Calculated properties

At the r2SCAN+rVV10 level, a short-circuited Mo(110)/Hf$_{0.5}$Zr$_{0.5}$O$_{2}$(001)/Mo(110) capacitor with a polar Pca2_1 film (8 cation planes thick, ordered alloy, bcc Mo strained to fit the film, single domain, polarization counted from cubic fluorite, with Ge in place of all the outermost cations at its top interface, polarized toward the top interface) (remark: not checked against measurements; an interface reacted) shows an out-of-plane electric field in the film (negative if it opposes the polarization) of -2.8 MV/cm. At the r2SCAN level, PdSi (Pnma) (MnP-type, b < a < c, uniaxial tension along [100], all other stress components relaxed) shows a true tensile stress (at 1% tensile strain) of 1.73 GPa, a true tensile stress (at 2.5% tensile strain) of 3.67 GPa, a true tensile stress (at 5% tensile strain) of 6.19 GPa, a true tensile stress (at 7.5% tensile strain) of 8.65 GPa, a true tensile stress (at 10% tensile strain) of 10.3 GPa and a true tensile stress (at 12.5% tensile strain) of 12.0 GPa. At the LAK on r2SCAN geometries level, an O atom (bonded to 1 In and 2 Ga; to 1 In, 1 Ga and 1 Zn without the defect; 1.63 Å from the defect) at an O vacancy (charge +2; the missing O was bonded to 2 Ga and 1 Zn; nearest metals Ga at 1.8 Å, Zn at 1.9 Å, Ga at 2.7 Å, In at 3.1 Å and Zn at 3.1 Å) in amorphous In-Ga-Zn oxide (In:Ga:Zn = 1:3:6) (remark: such values missed their lab check; a learned potential made the glass) shows a quadrupole coupling C_Q of ¹⁷O of 5.04 MHz. According to HSE06, a gallium antisite on the arsenic site in zinc-blende GaAs (most stable configuration of each charge state) (remark: the spin is unsure) has a transition level above valence band (0/-1) of 0.47 eV, a pressure coefficient of the transition level's height above the valence band (0/-1) of -22 meV/GPa and a pressure coefficient of the transition level's depth below the conduction band (0/-1) of 139 meV/GPa. At the ωB97M-V/C-PCM//B3LYP-D4 level, the Si-Si bond oxidation of Si(OH)$_{3}$-Si(SiH$_{3}$)(GeH$_{3}$)$_{2}$ (SiGe cluster model) by peracetic acid in aqueous solution (3 additional explicit water molecules, 1 M etchant, stepwise oxidation) (remark: this method missed its lab check; the change with temperature is unreliable) shows a log10 of the Eyring rate per bond in s⁻¹ (80 °C, 1 mol/L of etchant) of -0.8. At the RPBE on r2SCAN+rVV10 geometries level, a short-circuited Mo(110)/HfO$_{2}$(001)/Mo(110) capacitor with a polar Pca2_1 film (8 cation planes thick, bcc Mo strained to fit the film, abrupt single-domain model, polarization counted from cubic fluorite, with 1 O added for each outermost cation at its top interface) (remark: not checked against measurements; an energy is sensitive to the k-mesh) shows an energy difference between the polarities (polarized up minus down) of -0.20 J/m². According to LAK on r2SCAN geometries, GaAlAs$_{2}$ (P-4m2) with a substitutional Si concentration of 6.8×10²⁰/cm³ (6.25% of Al lattice sites) (periodically doped ordered alloy, neutral impurities, r2SCAN cell parameters from before doping, excluding SOC) (remark: not checked against measurements) has a band velocity relative to the undoped band's (corrected for the array's band folding, at the Fermi surface) of 0.96, a spectral weight kept by the unfolded band (at the Fermi surface) of 93 %, a share of the band on Si (at the Fermi surface) of 4.2 % and a share of the band on the replaced atom before doping (at the Fermi surface) of 1.0 %. At the HSE06 on r2SCAN geometries level, an In atom (bonded to 5 O at 2.05 to 2.37 Å) (the lower in coupling of 2 such) in amorphous indium-gallium oxide (1:1 In:Ga) (pristine structure from quench run 8) (remark: such values missed their lab check, which had only other elements; a learned potential made the glass) shows a quadrupole coupling C_Q of ¹¹⁵In of -272 MHz. According to TASK, an O vacancy with added 2 H near the interface of amorphous HfO2 on amorphous InGaZnO4 (2.0 Å into the amorphous InGaZnO4 from interface 2) (remark: one site in one model; the glass itself may hold the carrier; the passivant doesn't stay bonded at the defect; the same calculation in HSE06 missed its lab check) has a transition level above valence band of amorphous InGaZnO4 (+4/+2) of 1.84 eV. According to G0W0@ωB97X-D3(BJ)//ωB97X-D3(BJ), gaseous BCl2(OH) (name: dichloro(hydroxy)borane) has a binding energy of occupied level 7 (counted from the highest, with levels of like energy grouped) of 15.9 eV and a binding energy of occupied level 8 (counted from the highest, with levels of like energy grouped) of 16.9 eV. According to r2SCAN on HSE06 geometries, carbon replacing oxygen neighboring gallium replacing zirconium in baddeleyite (ZrO$_{2}$) (charge +2, spin 1/2, on the O site with 3 Zr at a mean 2.09 Å, about C1 symmetry, nucleus: O with 1 C at 1.34 Å and 2 Zr at 2.18 to 2.22 Å, 1.34 Å from the atom with the most spin) (remark: in a test radical the isotropic part was over 25% off the all-electron value) has an isotropic ¹⁷O hyperfine coupling a of -15.2 MHz and an axial ¹⁷O hyperfine coupling b (A∥ = a + 2b) of -13.3 MHz. At the r2SCAN level, rhenium diffusion via vacancies in ZrC (Fm$\bar{3}$m) (on the Zr sublattice, in a pair with one Zr vacancy) (remark: not checked against measurements) shows a solute-vacancy binding energy (positive if they attract) of 1.30 eV. At the HSE06 (partly with r2SCAN force constants) + T-matrix level, nitrogen replacing oxygen in c-In$_{2}$O$_{3}$ (charge state +3, 2 unpaired electrons, off-center N) (remark: not checked against measurements; the defect's scattering is probably a little low; a charged defect's resonance can depend on the cell's size; leaves out scattering by the defect's spin or reorientation; rough, as an atom is too loosely held to be harmonic) shows a lowest resonant phonon-scattering frequency (sharp or broad, from the scattering phase shifts) of 1.6 THz. At the r2SCAN level, antimony replacing zinc in Zn$_{7}$MgSe$_{8}$ (F$\bar{4}$3m) (chemically ordered alloy, 4b site, 4 Se neighbors, mean bond length 2.47 Å) shows a distance from the Sb atom to its nearest neighbour, Se (charge +2) of 2.66 Å, a displacement of the Sb atom from the lattice site (charge +2) of 0.01 Å, a distance from the Sb atom to its nearest neighbour, Se (charge 0) of 2.73 Å, a displacement of the Sb atom from the lattice site (charge 0) of 0.80 Å, a distance from the Sb atom to its nearest neighbour, Zn (charge -1) of 2.59 Å and a displacement of the Sb atom from the lattice site (charge -1) of 0.79 Å. According to r2SCAN+rVV10, a gain peak (mostly the symmetric C-H stretch of CH3 bonded to N) in the infrared difference spectrum (after less before, reacting groups only, field normal to the surface, 20 cm-1 line width) of the step La-O-H* + Hf(NMe2)4 → La-O-Hf(NMe2)3* + HNMe2 (earlier: LaCp3 binds at O-H and loses Cp as CpH, then H2O replaces the grafted group's Cp with OH, releasing CpH (twice)) on α-cristobalite SiO2(101) with 4.9 single silanols per nm² (1.6 nm² cell) (remark: not checked against measurements; other bonds also changed, which the equation doesn't show; the product may have lower forms) has an infrared intensity gained (per cell, as that of one line of the same height) of 72 km/mol. According to RPBE//r2SCAN+rVV10, the reaction Sr(C2H5)* + F* + Zn(C2H5)2(g) → Sr(C2H5)2* + ZnF(C2H5)(g) at a top Sr atom (originally bonded to 7 F) on SrF2(111) (1.29 nm² cell) (remark: not checked against measurements) has a reaction energy of the ligand's uptake of 2.31 eV. According to ωB97M-V/SMD//B3LYP-D4, the first intermediate in the aqueous oxidation of the Si-C bond of Si(OH)F2-CH2SiH3 (a cluster model of SiC or SiCO) by H2O2 with F⁻ (3 further explicit waters, etchant at 1 mol/L, its parts already together, multistep oxidation; at this point: adduct) has a Si-C Wiberg bond order (bond to the leaving group) of 0.75, an intrinsic atomic orbital charge on the central Si of 1.89 e and an intrinsic atomic orbital charge on the leaving C of -1.12 e. According to rev-vdW-DF2, bilayer WSSe with the Se–Se interface (S–W–Se/Se–W–S) and AbA BcB stacking (out-of-plane pressure of 1 GPa, stacking labeled bottom to top, anions in uppercase) (remark: not checked against measurements; sensitive to the choice of valence shells) has an interlayer spacing between the facing atomic planes of 3.114 Å. According to PBEsol, randomly placed Ta atoms on Hf sites in HfN (Fm$\bar{3}$m) (12.0 defects per 100 lattice sites, i.e. 24% of the Hf sublattice) has a density of 14.4 g/cm³ and a volume change from the perfect crystal with as many sites (uncertain by 0.5 points or more) of -1.9 %. At the r2SCAN level, an O atom (neighbours Zn at 1.95 Å (which has 4 O), In at 2.13 Å (5 O), In at 2.16 Å (5 O), In at 2.17 Å (6 O); 2.59 Å from the defect) at an O vacancy (charge 0; the missing O was bonded to 4 In; nearest metals In at 2.0 Å, In at 2.1 Å, In at 2.2 Å, In at 2.6 Å and Ga at 3.5 Å) in amorphous phase of In-Ga-Zn-O with 3:1:2 cation stoichiometry (remark: not checked against measurements; a learned potential made the glass; includes a lasting rearrangement of the glass; with the core hole its sign may differ) shows an initial-state O 1s binding-energy shift (relative to its element's mean in the defect-free film) of 0.32 eV and an initial-state O 1s binding-energy shift (relative to the same atom without the defect) of 0.57 eV. At the r2SCAN on r2SCAN+rVV10 geometries level, a C atom (bonded to 3 H and C; one of 8 alike) of intact adsorbed Ti(OiPr)4 on clean MgO(100) surface (adsorbate coverage of 0.57 per nm²) shows a Bader charge of C (ground state) of 0.09 e, a Bader charge of C (with the core hole, counting its charge) of -1.11 e, an adsorbate's gain of Bader electrons with the core hole (which overstates the charge transfer) of 0.13 and a range of the initial-state C 1s shifts over the like atoms (highest less lowest) of 0.21 eV. According to ωB97M-V/SMD//B3LYP-D4, the first activated complex formed when an aqueous OH⁻ ion breaks the silicon–germanium bond of the SiGe model compound Si(GeH$_{3}$)(OH)$_{2}$-GeH$_{3}$ (1 further explicit water, etchant at 1 mol/L, associative path; at this point: Si-O forms and 2 H transfers) has a Si-Ge Wiberg bond order (bond to the leaving group) of 0.90, an intrinsic atomic orbital charge on the central Si of 1.17 e, an intrinsic atomic orbital charge on the leaving Ge of 0.14 e and a Si-O Wiberg bond order (forming bond) of 0.14. At the r2SCAN+rVV10 level, a freestanding (100)-oriented ZrO$_{2}$ thin film 6 cation layers thick, cut from the ferroelectric orthorhombic Pca2_1 phase (polar c direction, nothing adsorbed, each 51 Å² 1×2 cell with 1 O vacancy and 1 Zn in place of Zr, Zn in the second cation plane from the top) (remark: not checked against measurements) shows a mean change on doping in the bond vectors of cation layer 1 (counted from the face near the dopants) of 0.60 Å, a mean change on doping in the bond vectors of cation layer 2 (counted from the face near the dopants) of 0.59 Å, a mean change on doping in the bond vectors of cation layer 3 (counted from the face near the dopants) of 0.21 Å, a mean change on doping in the bond vectors of cation layer 4 (counted from the face near the dopants) of 0.10 Å, a mean change on doping in the bond vectors of cation layer 5 (counted from the face near the dopants) of 0.08 Å and a mean change on doping in the bond vectors of cation layer 6 (counted from the face near the dopants) of 0.05 Å. At the r2SCAN level, GaSb (F$\bar{4}$3m) (compressive loading in the [100] direction, uniaxial stress state) shows a distance between the Ga-Sb neighbours that the load stretches most (at 10% compressive strain) of 2.638 Å, a distance between the Ga-Sb neighbours that the load stretches most (at 12% compressive strain) of 2.637 Å, a distance between the Ga-Sb neighbours that the load stretches most (at 14% compressive strain) of 2.639 Å, a distance between the Ga-Sb neighbours that the load stretches most (at 16% compressive strain) of 2.642 Å, a distance between the Ga-Sb neighbours that the load stretches most (at 18% compressive strain) of 2.645 Å and a distance between the Ga-Sb neighbours that the load stretches most (at 20% compressive strain) of 2.650 Å. According to HISS, a N$_{2}$ molecule at an interstitial site in amorphous InGaZnO with an In:Ga:Zn ratio of 2:1:3 (void-adjacent site average) (remark: a learned potential made the glass; not checked against measurements; a lower hop is often missed; one hop doesn't show how mobile it is) has a lowest single-hop barrier (charge 0, N2 moves to another place) of 1.75 eV. According to r2SCAN, an O atom (bonded to 2 Ga and 1 Zn at 1.82 to 2.00 Å) in amorphous phase of In-Ga-Zn-O with 1:2:1 cation stoichiometry (pristine structure from quench run 6) (remark: such values missed their lab check; a learned potential made the glass) has a quadrupole coupling C_Q of ¹⁷O of 4.93 MHz and a field-gradient asymmetry η of 0.80. At the r2SCAN+rVV10 level, a C atom (bonded to 3 H and N; C-N 1.45 Å; one of 7 alike) of intact adsorbed Zr(NMe2)4 on bare, unpassivated ($\bar{1}$11) surface of the monoclinic polymorph of HfO$_{2}$ (adsorbate coverage of 0.76 per nm²) shows a shortest bond length C-H of 1.09 Å, a longest bond length C-H of 1.10 Å and a height above the adsorbate-free surface's top heavy atom of 4.1 Å. According to harmonic transition-state theory on RPBE//rev-vdW-DF2, the reaction Cu(Cp)* → Cu* + (Cp)* on Al/Cu-terminated θ-CuAl2(101) (remark: the saddle has no imaginary mode on a rigid slab; the surface itself rearranges) has a log10 of the forward rate constant in s⁻¹ (200 °C) of 12.4, a log10 of the forward rate constant in s⁻¹ (300 °C) of 12.5, a log10 of the forward rate constant in s⁻¹ (400 °C) of 12.6 and a log10 of the backward rate constant in s⁻¹ (300 °C, per site at unit coverages) of 12.4. At the PBE0-D3(BJ)//ωB97X-D3(BJ) level, the gas-phase ion-pair formation e⁻ + La(NH2)(NEtMe)2 → La(NH2)(NEtMe)⁺ + NEtMe⁻ + e⁻ (remark: not checked against measurements) shows a thermochemical threshold energy at 0 K of 7.46 eV. According to r2SCAN (VASP), Sb on C's site at the intrinsic stacking fault on (111) in C (Fd$\bar{3}$m) (charge state 0, carrier included as in heavily doped material, relative to the bulk site) (remark: not checked against measurements) has a site energy (0.3 Å from the fault's middle, in hexagonal stacking) of -0.615 eV, a site energy (1.8 Å from the fault's middle, in hexagonal stacking) of -0.204 eV, a site energy (2.3 Å from the fault's middle, in cubic stacking) of -0.199 eV, a site energy (3.9 Å from the fault's middle, in cubic stacking) of 0.183 eV and a site energy (10.1 Å from the fault's middle, in cubic stacking) of 0.002 eV. According to r2SCAN on r2SCAN+rVV10 geometries, the reaction Sn-O + NH3 → Sn-NH2 + H-O of one molecule with one Sn-O bond in vitreous ZnSnO$_{3}$ (one representative bond of length 2.03 Å between the attacked Sn (bound to 6 O) and the departing O (bound to 1 Zn and 2 Sn, at 106° and 128° to the bond)) (remark: the same calculation in r2SCAN+rVV10 missed its lab check on reaction energies; a learned potential made the glass; other bonds change too; the search is unsure in glasses with a metal; the energy may include a settling of the glass) has a reaction energy (from the free gas and the empty glass, negative if favourable) of 2.41 eV. At the HSE06 on r2SCAN geometries level, a Zn atom (bonded to 4 O at 1.93 to 2.03 Å) (the lower in coupling of 2 such) in amorphous phase of In-Ga-Zn-O with 2:1:2 cation stoichiometry (pristine structure from quench run 6) (remark: such values missed their lab check; a learned potential made the glass) shows a quadrupole coupling C_Q of ⁶⁷Zn of -16.7 MHz.